DFT results

crystal & system & functional & remark & result \\
\hline
EtSH adsorbed on fluorinated β-Ga2O3(010), with 2.9 terminal F and 8.7 bridging F per nm² & intact molecule, surface coverage 0.73 nm^-2 & r2SCAN+rVV10 & the surface is metastable, as it has a lower form; a bond of the surface opens & min. d(S–Ga), adsorbate S to surface Ga 2.36 Å; minimum H-bond length, adsorbate S-H···F (H···acceptor distance) 1.99 Å; largest Δd(S-C) on adsorption 0.015 Å; largest Δd(S-H) on adsorption 0.010 Å \\
EtSH adsorbed on bare amorphous InGaZnO4 & intact molecule, surface coverage 0.86 nm^-2 & r2SCAN+rVV10 & one small patch, and a learned potential made the glass; at best metastable, as a reacted form is lower in r2SCAN+rVV10 & min. d(S–Ga), adsorbate S to surface Ga 2.56 Å; largest Δd(S-C) on adsorption 0.014 Å; largest Δd(S-H) on adsorption 0.011 Å \\